First-principles data

When ZrCr₂ [I4₁/amd] is calculated with r2SCAN, from the Fermi surface, the directionally averaged Drude plasma energy is 2.74 eV.
We ran r2SCAN, from the Fermi surface on ordered Hf₀.₅Ti₀.₅N [R3̄m] and found that its directionally averaged Drude plasma energy is 6.98 eV.
When Y₅Ni₂Bi [I4/mcm] is calculated with r2SCAN, from the Fermi surface, the directionally averaged Drude plasma energy is 1.83 eV.
We ran r2SCAN+rVV10, from the Fermi surface on TiTeSe [P3m1] and found that its directionally averaged Drude plasma energy is 2.18 eV.
When SrCu₄As₃ [P4/mmm] is calculated with r2SCAN, from the Fermi surface, the directionally averaged Drude plasma energy is 3.86 eV.
We ran r2SCAN, from the Fermi surface on Ba₂Ti₃Nb₅O₁₂ [P4mm] and found that its directionally averaged Drude plasma energy is 2.17 eV.
When Cu2Si2As3P [Pmn21] is calculated with r2SCAN, from the Fermi surface, the directionally averaged Drude plasma energy is 3.31 eV.
When InBi₂ [P3̄m1] is calculated with r2SCAN+rVV10, from the Fermi surface, the directionally averaged Drude plasma energy is 8.28 eV.
When VO2 [P42nm] is calculated with r2SCAN, from the Fermi surface, the directionally averaged Drude plasma energy is 2.92 eV.
When Sc₃SbTe₂ [Immm] is calculated with r2SCAN+rVV10, from the Fermi surface, the directionally averaged Drude plasma energy is 4.19 eV.
We ran r2SCAN+rVV10, from the Fermi surface on Sr₇Ge₅N₄ [P2₁/m] and found that its directionally averaged Drude plasma energy is 2.09 eV.
When Rh2As [Fm-3m] is calculated with r2SCAN, from the Fermi surface, the directionally averaged Drude plasma energy is 6.34 eV.
We ran r2SCAN+rVV10, from the Fermi surface on SnCl₃ [R3̄c] and found that its directionally averaged Drude plasma energy is 2.27 eV.
When Zn₂SnN₃ [Cmc2₁] is calculated with r2SCAN+rVV10, from the Fermi surface, the directionally averaged Drude plasma energy is 2.80 eV.
We ran r2SCAN, from the Fermi surface on NaCaIn₂S₄ [Imma] and found that its directionally averaged Drude plasma energy is 1.17 eV.
We ran r2SCAN, from the Fermi surface on LiAuZn₂ [Fm3̄m] and found that its directionally averaged Drude plasma energy is 8.98 eV.
When Bi₁₇As₂ [C2/m] is calculated with r2SCAN+rVV10, from the Fermi surface, the directionally averaged Drude plasma energy is 2.86 eV.
We ran r2SCAN+rVV10, from the Fermi surface on Li₁₇Mg₅Pd₇Ge₇Te₄ [R3m] and found that its directionally averaged Drude plasma energy is 3.51 eV.
We ran r2SCAN+rVV10, from the Fermi surface on alpha′-Ag₃In and found that its directionally averaged Drude plasma energy is 8.63 eV.
We ran r2SCAN, from the Fermi surface on Au₂SnSb [P6₃/mmc] and found that its directionally averaged Drude plasma energy is 6.46 eV.
When Na7Cr4O8 [P-3m1] is calculated with r2SCAN, from the Fermi surface, the directionally averaged Drude plasma energy is 3.28 eV.
When LiMoN2 [P63/mmc] is calculated with r2SCAN, from the Fermi surface, the directionally averaged Drude plasma energy is 4.21 eV.
We ran r2SCAN, from the Fermi surface on KBa3Ta4O12 [Im-3m] and found that its directionally averaged Drude plasma energy is 4.31 eV.
We ran r2SCAN+rVV10, from the Fermi surface on La₂BiTe₃ [P4̄m2] and found that its directionally averaged Drude plasma energy is 4.71 eV.